First-principles data

We ran transition-state theory with Eckart tunneling on ωB97M-V//ωB97X-D3(BJ) on the gas-phase protolysis Al(CH3)3 + CH3OH → Al(CH3O)(CH3)2 + CH4 (remark: this method missed its lab check on rates; overstated, as the saddle lies below the reactants) and found that its log10 of the fraction of collisions leading to reaction at 100 °C (high-pressure limit) is -2.4, its log10 of the fraction of collisions leading to reaction at 200 °C (high-pressure limit) is -2.9, its log10 of the fraction of collisions leading to reaction at 300 °C (high-pressure limit) is -3.2 and its log10 of the fraction of collisions leading to reaction at 400 °C (high-pressure limit) is -3.3. We ran optB88-vdW//rev-vdW-DF2 on Ru(CO)4 on the (0001) surface of ruthenium (remark: the same calculation in rev-vdW-DF2 missed its lab check on binding energies; some starts fell apart, so it may be short-lived) and found that its adsorption free energy in the harmonic approximation at 200 °C and 10 Pa is -2.42 eV, its adsorption free energy in the harmonic approximation at 300 °C and 10 Pa is -2.11 eV and its adsorption free energy in the harmonic approximation at 400 °C and 10 Pa is -1.80 eV. When Mn at the Rh(111)/β-Si3N4(0001) coincidence interface (A = 1.56 nm² per solute, coincidence lattice of 25:3 surface meshes, azimuthal rotation 30°, Si3N4 strained by 2% and 2%) is calculated with DFT-r2SCAN (remark: not checked against measurements; an idealized interface, with no sites tried inside the Si3N4), the solute segregation energy to the lowest-energy site from a substitutional site in bulk Rh (negative if bound) is -0.41 eV. We ran transition-state theory on HSE06-D3(BJ)//r2SCAN+rVV10 (no better than guessing on published processes) on the initial uptake of bis(ethylcyclopentadienyl)ruthenium after the inhibitor ethanol (100 Pa; a layer with a one-molecule gap in each cell wherever it stays) on OH-terminated Cu2O(100) (5.6 bridging groups per nm², a model for native Cu oxide) relative to methyl-terminated amorphous SiO2 (2.8 Si-CH3 and 1.4 OH per nm², a model for SiOCH) (precursor gas at 10 Pa) (remark: r2SCAN+rVV10 missed its lab check on sticking probabilities; first steps on ideal surfaces, not a film's selectivity; one patch of a glass that a learned potential made; the slab may have a lower form; this approach missed its lab check on selectivity; uptake on SiOCH is rough; uptake on oxidised Cu is rough) and found that its log₁₀ of the uptake-rate ratio of oxidized Cu to SiOCH at 250 °C is 1.8 and its log₁₀ of the uptake-rate ratio of oxidized Cu to SiOCH at 350 °C is 0.9. When an O atom (bonded to 2 In and 1 Zn; 2.81 Å from the defect) at interstitial H (charge +1; as a hydroxyl; nearest metals Zn at 2.4 Å, In at 2.7 Å, In at 2.9 Å, In at 2.9 Å and In at 2.9 Å) in amorphous phase of In-Ga-Zn-O with 5:1:3 cation stoichiometry is calculated with DFT-r2SCAN (remark: not checked against measurements; a learned potential made the glass; includes a lasting rearrangement of the glass; without the cell's charged background, about 0.2 eV higher per unit of positive charge; with the core hole its sign may differ), the initial-state O 1s binding energy relative to the average for oxygen in the defect-free film is -0.37 eV and the initial-state O 1s core-level binding energy shift relative to the same atom in the defect-free structure is -0.15 eV. When pseudomorphic Pt on Au(111) is calculated with RPBE (remark: the same calculation in r2SCAN+rVV10 missed its lab check on wetting), the wetting energy per atom for monolayer 1 (relative to unstrained bulk metal, negative if wetting is favorable) is 0.47 eV, the energy cost per atom of growing monolayer 2 from strain-free bulk metal is 0.23 eV, the energy cost per atom of growing monolayer 3 from strain-free bulk metal is 0.02 eV, the Δγ = (E_ML/sub − E_sub − N E_bulk)/A is 0.98 J m-2, the first-layer binding energy per atom with respect to isolated gas-phase atoms (positive if bound) is 4.36 eV and the energy cost per atom of placing the first monolayer in the second layer, with the substrate's top layer above it is -0.30 eV. When the gas-phase reaction VOCl3 → VOCl2 + Cl is calculated with a collision-limit estimate on CCSD(T)//PBE0-D3(BJ) (remark: not checked against measurements), the common logarithm of an upper bound on the high-pressure-limit rate constant in s⁻¹ at 200 °C is -17.6, the common logarithm of an upper bound on the high-pressure-limit rate constant in s⁻¹ at 300 °C is -11.5 and the common logarithm of an upper bound on the high-pressure-limit rate constant in s⁻¹ at 400 °C is -7.2. We ran optB86b-vdW on an antiparallel bilayer of PtS2 on H-MoTe2 in AbA CbA stacking (sites lettered from the bottom, anions in capitals, strained to a common lattice) (remark: not checked against measurements) and found that its energy of the valence band top measured from the vacuum level above is -5.443 eV and its vacuum-aligned CBM (top-side vacuum reference) is -4.739 eV. We ran RPBE ΔSCF on r2SCAN+rVV10 geometries on an O atom (bonded to C and Si, and to Mo of the surface) of intact adsorbed SiMe3(OMe) on bare Mo(110) (coverage 0.89 per nm²) (remark: not checked against measurements) and found that its core-level O 1s binding-energy shift (relative to O bonded to C and Si in gaseous SiMe3(OMe), after adding the adsorbate-free surface's work function) is -0.07 eV. When a shorted FeCAP made of (001)-oriented Pca21 HfO2 and W(110) electrodes (abrupt single-domain model, 6 cation planes across the film, bcc W lattice-matched to the film by strain, cubic fluorite as the polarization reference) is calculated with TASK on r2SCAN+rVV10 geometries (remark: not checked against measurements; the film is so thin that its interfaces distort its middle), the E_⊥ in the film (normal to the film plane, negative if opposing P) is 2.3 MV/cm. We ran r2SCAN+rVV10 on AlN(10-10), with one OH on each top Al and one H on each top N, after adsorbing 2.2 HCl per nm² (periodic surface cell, 0.93 nm² in area) (remark: a rebuilt layer, which a real surface needn't reach; the starting surface has a lower form) and found that its valence band maximum of the slab's upper half relative to vacuum is -7.81 eV and its lowest empty level of the top half of the slab, measured from vacuum is -2.75 eV. When the gas-phase dissociative ionization e⁻ + CH2 → CH⁺ + H + 2 e⁻ is calculated with PBE0-D3(BJ)//ωB97X-D3(BJ) (remark: not checked against measurements), the thermochemical threshold at 0 K is 15.49 eV. When HfO2 in the antipolar Pbca phase with Mo substituting on 12.5% of cation sites and cation vacancies on 6.25% of cation sites compensating the charge (no applied stress, one SQS realization with cell contents Hf26Mo4O64) is calculated with HSE06 on r2SCAN+rVV10 geometries (remark: not checked against measurements), the highest occupied state relative to that of the ferroelectric Pca2_1 phase (anion alignment) is -0.02 eV and the ΔE_C relative to the polar Pca21 phase (aligned at the anions) is -0.61 eV. We ran rev-vdW-DF2 with spin-orbit coupling on a 3-layer WS2 slab with the stacking sequence AbA-BaB-AbA (atomic planes listed from the bottom, A/B/C for anions and a/b/c for cations) (remark: not checked against measurements) and found that its vacuum-aligned VBM at Γ (upper-side vacuum) is -5.437 eV, its layer-projected weight of the valence band maximum (VBM) on layer 1 from the bottom is 21 %, its layer-projected weight of the valence band maximum (VBM) on layer 2 from the bottom is 58 %, its layer-projected weight of the valence band maximum (VBM) on layer 3 from the bottom is 21 %, its energy of the conduction band bottom at 0.53 of the Γ-to-K line with the top-side vacuum level set to zero is -4.306 eV and its contribution of layer 1 from the bottom to the conduction band minimum is 16 %. When an isolated Mo adatom on Co(0001) with 25% Ga in the top layer is calculated with transition-state theory on r2SCAN+rVV10 with RPBE's prefactor (remark: not checked against measurements; the added element's arrangement is assumed; the prefactor is assumed, and may be tenfold off), the Γ_ex per path for adatom exchange with a surface atom at 25 °C is 1.9e-06 s⁻¹, the Γ_ex per path for adatom exchange with a surface atom at 100 °C is 0.010 s⁻¹, the Γ_ex per path for adatom exchange with a surface atom at 250 °C is 180 s⁻¹ and the Γ_ex per path for adatom exchange with a surface atom at 400 °C is 41000 s⁻¹. When a Mg atom (bonded to 6 C, and to O and Ir of the surface) of intact adsorbed MgCp2 on Ir(111), with a quarter layer of O in fcc hollows (2×2) (coverage 0.98 per nm²) is calculated with RPBE ΔSCF on r2SCAN+rVV10 geometries (remark: not checked against measurements; partly dissociated, with a bond stretched by over 18%), the core-level Mg 2p3/2 binding-energy shift (relative to Mg bonded to 10 C in gaseous MgCp2, after adding the adsorbate-free surface's work function) is -0.37 eV. When CCCHCO* dissociation to CCHCC* + O* at the (111) surface of copper is calculated with harmonic transition-state theory on optB88-vdW//rev-vdW-DF2 (remark: the same calculation in rev-vdW-DF2 missed its lab check on barriers), the log10(k_f/s⁻¹) at 200 °C is -7.0, the log10(k_f/s⁻¹) at 300 °C is -3.6, the log10(k_f/s⁻¹) at 400 °C is -1.2 and the log₁₀(k_−1/s⁻¹), reverse step, per site with θ = 1 for each reacting adsorbate, T = 300 °C is 6.0. When a B interstitial defect (B_i) in zinc blende AlAs is calculated with DFT-r2SCAN (remark: the guest may have taken a host atom's site), the nearest-neighbour distance d_NN of B (neighbour: As), charge +3 is 2.15 Å. When gaseous Mo(tBu)F5 (name: (tert-butyl)pentafluoromolybdenum) is calculated with B2GP-PLYP-D3(BJ)//ωB97X-D3(BJ) (remark: not checked against measurements), the ionization energy without geometry relaxation is 10.24 eV, the adiabatic ionization energy (cation is a weakly bound complex of fragments) is 7.41 eV, the vertical electron affinity EA_v is 2.76 eV, the adiabatic electron affinity is 3.34 eV and the vertical detachment energy of the anion is 3.69 eV. When the gas-phase dissociative ionization e⁻ + BMe(OEt) → BMe⁺ + OEt + 2 e⁻ is calculated with ωB97M-V//ωB97X-D3(BJ) (remark: not checked against measurements; a structure keeps a stray imaginary mode), the thermochemical threshold at 0 K is 13.30 eV. We ran r2SCAN+rVV10 on indium and niobium co-doped HfO2, antipolar orthorhombic phase (Pbca), at 12.5% and 12.5% of cation sites, respectively (no applied stress, one SQS realization with cell contents Hf24In4Nb4O64) (remark: not checked against measurements) and found that its E − E_Pca2_1 is -16.4 meV per formula unit. When the C interstitial at the Σ5 (210)[001] symmetric tilt GB of CsCl-structured NiAl (solute coverage 2.73 atoms/nm²) is calculated with DFT-r2SCAN, the nearest-neighbor C-Ni distance (shortest) is 2.01 Å, the nearest-neighbor C-Al distance (shortest) is 2.14 Å, the carbon solute charge by Bader partitioning is -1.78 e and the solute-induced expansion normal to the boundary (relative to the clean boundary) is 0.07 Å. We ran PBEsol on r2SCAN geometries on an extra Sn atom in hydrogenated amorphous silicon carbonitride (SiCN:H) with 39% H (charge +1, Fermi level at mid-gap, mean over cells' lowest sites) (remark: not checked against measurements; the glass is a bond-switching model) and found that its E_sol (ref. bulk Sn) is 2.53 eV and its solution energy relative to an isolated Sn atom is -1.04 eV. We ran ωB97M-V//r2SCAN+rVV10 on aniline adsorbed on non-crystalline Si3N4 with areal densities of 4.3 F and 4.3 NH per square nanometre (1.16 nm² of surface per supercell) (remark: not checked against measurements; one patch of a glass that a learned potential made; the slab has a lower form) and found that its molecular adsorption energy (negative if bound) is -0.98 eV.